Simulation summary

1. AlN, Be–Hf defect pair (BeAl–HfAl), charge -1, spin 1/2, about C1 symmetry, nucleus: Al with 4 N at 1.88 to 1.92 Å, 3.0 Å from the atom with the most spin: DD-PBE0 on HSE06 geometries quadrupole coupling eQVzz/h of ²⁷Al -1.93 MHz, net spin on the atom (in its Voronoi cell) 0.102 electrons
2. theta-Al2O3, N–vacancy defect pair (NO–VAl), charge +1, spin 1/2, on the Al site with 4 O at a mean 1.77 Å and the O site with 3 Al at a mean 1.83 Å, about C1 symmetry, nucleus: Al with 6 O at 1.83 to 2.07 Å, 3.12 Å from the atom with the most spin: PBEsol on HSE06 geometries quadrupole coupling eQVzz/h of ²⁷Al 7.43 MHz, net spin on the atom (in its Voronoi cell) 0.013 electrons